Calculated properties

Calculations on the Pr5As2O10Cl (001) surface in C2/m with r²SCAN+rVV10 (remark: 4f levels left out) yield an ionization potential of 5.7 eV.